First-principles data

HISS predicts that the (100) surface of SrAgVTe3 [P21/m] (7.6 Å film) (remark: doubtful: it includes the strain energy of another functional's geometry) has a surface energy of 0.35 J/m^2.
r2SCAN gives a (100) slab of orthorhombic lithium thioindate (film 13.8 angstroms in thickness) a surface energy of 0.57 J/m^2.
HSE06 gives the (110) surface of MgRuNiAl [F-43m] (12.6 Å film) (remark: doubtful: it includes the strain energy of another functional's geometry) a surface energy of 1.99 J/m^2.
PET-OMat-S (machine-learned potential) gives the (11-20) surface of Sc4Ir3Ag [R-3m] (11.4 Å film) a surface energy of 1.36 J/m^2.
GAM predicts that a (010) slab of Pd2ZrSi2 [Cmc21, No. 36] (film 5.6 angstroms in thickness) (remark: doubtful: it includes the strain energy of another functional's geometry) has a surface energy of 1.68 J/m^2.
r²SCAN+D3(BJ) gives a (100) slab of CaKAs [P4/nmm, No. 129] (film 5.1 angstroms in thickness) (remark: doubtful: it includes the strain energy of another functional's geometry) a surface energy of 0.52 J/m^2.
PBEsol predicts that a (100) slab of Au2Zr [I4/mmm, No. 139] (film 7.1 angstroms in thickness) has a surface energy of 2.01 J/m^2.
HSE06 gives the (100) surface of Hf2CoGe2 [P4/mbm] (6.2 Å film) (remark: doubtful: it includes the strain energy of another functional's geometry) a surface energy of 1.85 J/m^2.
PET-OMat-S (machine-learned potential) gives the (11-20) surface of CoAgAl2 [P-3m1] (8.5 Å film) a surface energy of 1.32 J/m^2.
HSE06 predicts that a (10-10) slab of AlNiSc [P-62m, No. 189] (film 11.8 angstroms in thickness) (remark: doubtful: it includes the strain energy of another functional's geometry) has a surface energy of 1.90 J/m^2.
mBEEF predicts that a (111) slab of L12 Rh3Nb (film 8.9 angstroms in thickness) (remark: doubtful: it includes the strain energy of another functional's geometry) has a surface energy of 2.38 J/m^2.
r2SCAN gives a (001) slab of RhMnP [Pnma, No. 62] (film 3.5 angstroms in thickness) a surface energy of 1.41 J/m^2.